When the (010) surface of TlFeBr3 (Pnma) (5.7 Å film) is calculated with HISS, the magnetic moment is 0.80 μB per atom.

We ran DFT (PBEsol) on the lithium thallium bromide Li3Tl2Br5 (C2/m) and found that its bulk modulus is 20 GPa.

We ran SCAN on Br5ClKNa2Y (P1) (remark: doubtful: it includes the strain energy of another functional's geometry) and found that its energy of mixing from KNa2YCl6 and KNa2YBr6 in the R3 structure is -1.616 meV/atom.

We ran DFT (r2SCAN) on ordered Ba0.75Ca0.25 (C2/m) and found that its density of states within about 0.4 eV of the Fermi level is 1.731 states/eV per atom.